DFT-r2SCAN predicts that Ce replacing Si in disilicon dinitride oxide (No. 36) has a closest cerium–oxygen distance, charge state +1 of 2.00 Å, a magnitude of the Ce displacement from its lattice site for defect charge +1 of 1.07 Å, a closest cerium–oxygen distance, charge state 0 of 2.06 Å, a magnitude of the Ce displacement from its lattice site for defect charge 0 of 0.73 Å, a closest cerium–oxygen distance, charge state -1 of 2.14 Å and a magnitude of the Ce displacement from its lattice site for defect charge -1 of 0.86 Å.